crystal & space group & functional & relative energy E_rel (reference: I4/m ordering) [meV per atom] \\
\hline
K2NaLaF6 & P4/mcc & r2SCAN & 56.85 \\
NbScSr2O6 & P4/mbm & r2SCAN & 60.96 \\